First-principles data

When a Si dangling bond (backed by two Si and one Ge) near the interface of SiO2 on Si0.5Ge0.5(001) strained to Si (0.8 Å into the Si0.5Ge0.5 from interface 2) is calculated with TASK (remark: one site in one model; the same calculation in HSE06 failed its lab check on Si and SiC), the Fermi level position above the Si0.5Ge0.5 VBM where the stable charge state changes between 0 and -1 is 0.32 eV. We ran HISS on interstitial H near the interface of pseudomorphic Si0.5Ge0.5 on Si(001) (6.8 Å into the Si from interface 1, bonded to 2 Si at charge +1, bonded to 1 Si at charge -1) (remark: one site in one model; the same calculation in HSE06 missed its lab check) and found that its Fermi level position above the Si0.5Ge0.5 VBM where the stable charge state changes between +1 and -1 is 0.50 eV. We ran HISS on interstitially incorporated H close to where the HfO2/SiO2 stack meets a strained Si0.5Ge0.5(001) layer pseudomorphic to Si (0.3 Å into the Si0.5Ge0.5 from interface 1, the upper (001) face of Si0.5Ge0.5 against SiO2, bonded to 1 Ge + 1 Si at charge +1, bonded to 1 Si at charge -1) (remark: one site in one model; a metastable level in HSE06; a lower state of another sort isn't counted; the same calculation in HSE06 missed its lab check) and found that its Fermi level position above the Si0.5Ge0.5 VBM where the stable charge state changes between +1 and 0 is 0.57 eV and its Fermi level position above the Si0.5Ge0.5 VBM where the stable charge state changes between 0 and -1 is 0.42 eV.